DFT results

## Si(100)-(2×1):H (one H per dimer atom), reaction Si-H* + Ti(C5Me5)(OMe)3 → Si-Ti(C5Me5)(OMe)2* + MeOH (ligand exchange on a hydrogen-ended surface), cell area 1.18 nm²
HSE06-D3(BJ)//r²SCAN+rVV10 results
remark: not checked against measurements; the saddle may be that of another motion
ΔE‡ relative to the adsorbed reactants: 1.07 eV
relative energy of the TS (separated reactants = 0): 0.21 eV
reverse barrier from the adsorbed products: 0.04 eV
overall kinetic barrier (largest E_later − E_earlier over all pairs of states, counting desorption): 1.10 eV